First-principles data

Q: What does PBE give for F–Si(O)(O)–Si–CH3 dimers at +1% strain?
A: The steric and strain contribution to the energy is 0.69 eV per dimer.

Q: What does PBE give for a surface of HO–Si(O)(O)–O–Si–CH$_3$ dimer units strained to ε = +1%?
A: The steric and strain contribution to the energy is 0.27 eV per dimer and the IP is 4.32 eV.